We ran PBE0-D3(BJ)//ωB97X-D3(BJ) on gaseous FeBr2(CO)2 (name: dibromodicarbonyliron) and found that its triplet energy relative to the quintet (without ZPE) is 0.37 eV.
When gaseous FeCl2(CO)2 (name: dicarbonyldichloroiron) is calculated with r2SCAN-D4//ωB97X-D3(BJ), the triplet energy relative to the quintet (without ZPE) is 0.22 eV.